Co2Fe3La in P6/mmm, #191 by PBE → maximum local moment m_max 2.52 μB, magnetic polarization J 1.27 T, spin polarization ratio at the Fermi energy (absolute value) 67 %, energy gain of the FM state over the most stable alternative spin configuration 82 meV per magnetic atom
EuCO2Cl in C2/m by r2SCAN → maximum local moment m_max 6.66 μB, magnetic polarization J 1.05 T, energy gain of the FM state over the most stable alternative spin configuration 3 meV per magnetic atom